Calculated properties

crystal; symmetry; theory; ħω_p [eV]; root mean square (RMS) electron velocity on the Fermi surface [×10⁵ m/s]; ρλ [×10⁻¹⁶ Ω m²]; minimum plasma energy ħω_p [eV]; maximum plasma frequency [eV]; figure of merit ρλ along the optimal transport axis [×10⁻¹⁶ Ω m²]
AlAuNb; I4mm, No. 107; DFT (r2SCAN); 4.14; 4.15; 13.1; 2.81; 4.66; 10.4
Cr3Hf2Ir; P63/mmc, No. 194; DFT (r2SCAN); 2.30; 2.14; 22.2; 2.26; 2.38; 20.9
Pd2PtZn3; P4/mmm, No. 123; DFT (r2SCAN); 7.31; 12.4; 11.6; 6.53; 8.66; 8.48
In2La7Pt2; Imm2, No. 44; DFT (r2SCAN); 1.87; 2.03; 31.3; 1.25; 2.59; 18.1